Computed values

At the r²SCAN level, Au1 In4 Sr5 (space group P4/mmm) shows a ΔHf of -0.57 eV/atom. At the r²SCAN level, ErNiSi3 (space group Cmmm) shows an Er 5d orbital occupancy per atom of 2.4, an erbium 5d band centre (filled states only, Fermi level at zero) of -3.11 eV, a Ni 3d orbital occupancy per atom of 8.9, a nickel 3d band centre (filled states only, Fermi level at zero) of -2.96 eV, a Si 3p orbital occupancy per atom of 2.9 and a silicon 3p band centre (filled states only, Fermi level at zero) of -3.98 eV.